{"formula": "Mg3ZnO4", "sg": "Pmm2", "case": "+3% biaxial strain in the (001) plane, other dimensions held", "xc": "rigid-ion Morse (force field)", "energy relative to the unstrained cell [meV/atom]": 17.43, "mean in-plane stress, positive in tension [GPa]": 7.755}
{"formula": "Pb₃CdTe₄", "sg": "Pmmm", "case": "(001) in-plane biaxial strain of +2%, no out-of-plane cell relaxation", "xc": "HISS+SOC", "energy relative to the unstrained cell [meV/atom]": 8.157, "mean in-plane stress, positive in tension [GPa]": 1.926}
{"formula": "In₂GaTe₃", "sg": "P3̄m1", "case": "(0001) biaxial strain, ε = +2%", "xc": "PET-MAD-S 1.6 (machine-learned potential)", "energy relative to the unstrained cell [meV/atom]": 3.976, "mean in-plane stress, positive in tension [GPa]": 1.098}
{"formula": "K₃InBr₄", "sg": "I4/mmm", "case": "(001) in-plane biaxial strain of +3.6%, no out-of-plane cell relaxation", "xc": "DFT (LDA)", "energy relative to the unstrained cell [meV/atom]": 13.61, "mean in-plane stress, positive in tension [GPa]": 1.656}
{"formula": "Al₂SnSe", "sg": "I4̄2d", "case": "(110) biaxial strain, ε = +2%", "xc": "DFT-PBEsol", "energy relative to the unstrained cell [meV/atom]": 6.633, "mean in-plane stress, positive in tension [GPa]": 1.954}
{"formula": "AlNbO₄", "sg": "Cmmm", "case": "(100) biaxial strain, ε = -1%", "xc": "DFT-PBEsol", "energy relative to the unstrained cell [meV/atom]": 4.066, "mean in-plane stress, positive in tension [GPa]": -6.260}
{"formula": "AgBi₃S₆", "sg": "P1̄", "case": "-0.8% [010] uniaxial strain", "xc": "PET-OMat-S (machine-learned potential)", "energy relative to the unstrained cell [meV/atom]": 0.354, "uniaxial stress, positive in tension [GPa]": -0.534}
{"formula": "ordered Ga₀.₅Al₁.₅PBi", "sg": "R3m", "case": "(0001) in-plane biaxial strain of +1.5%, no out-of-plane cell relaxation", "xc": "MACE-MPA-0 (machine-learned potential)", "energy relative to the unstrained cell [meV/atom]": 4.485, "mean in-plane stress, positive in tension [GPa]": 1.769}
{"formula": "CsK₄CuO₂Se", "sg": "P4/mmm", "case": "-1.5% [001] uniaxial strain", "xc": "PBEsol+D3", "energy relative to the unstrained cell [meV/atom]": 1.256, "uniaxial stress, positive in tension [GPa]": -0.957}
{"formula": "HfSnPtSe6", "sg": "R3", "case": "+2.4% biaxial strain in the (0001) plane", "xc": "vdW-DF3-opt2", "energy relative to the unstrained cell [meV/atom]": 8.128, "mean in-plane stress, positive in tension [GPa]": 2.307}
{"formula": "ordered Sn₀.₁₂₅Si₀.₈₇₅", "sg": "R3m", "case": "(0001) biaxial strain, ε = -1%", "xc": "DFT (r2SCAN)", "energy relative to the unstrained cell [meV/atom]": 2.818, "mean in-plane stress, positive in tension [GPa]": -2.041}
{"formula": "fluorite CaF₂", "case": "-2% [110] uniaxial strain", "xc": "DFT-PBEsol", "energy relative to the unstrained cell [meV/atom]": 1.655, "uniaxial stress, positive in tension [GPa]": -2.002}
{"formula": "NaSbSe₂", "sg": "R3̄m", "case": "(112̄0) biaxial strain, ε = -1.5%", "xc": "PBEsol+D3(BJ)", "energy relative to the unstrained cell [meV/atom]": 3.178, "mean in-plane stress, positive in tension [GPa]": -1.424}
{"formula": "BeHgS₂", "sg": "P4̄m2", "case": "-0.75% [001] uniaxial strain", "xc": "DFT-PBEsol", "energy relative to the unstrained cell [meV/atom]": 0.229, "uniaxial stress, positive in tension [GPa]": -0.484}
{"formula": "La₄N₂S₃", "sg": "C2/c", "case": "-3% [010] uniaxial strain", "xc": "DFT-PBEsol", "energy relative to the unstrained cell [meV/atom]": 7.511, "uniaxial stress, positive in tension [GPa]": -3.293}
{"formula": "ScSnSbTe₄", "sg": "R3m", "case": "+1% [0001] uniaxial strain", "xc": "SCAN+rVV10", "energy relative to the unstrained cell [meV/atom]": 0.406, "uniaxial stress, positive in tension [GPa]": 0.418}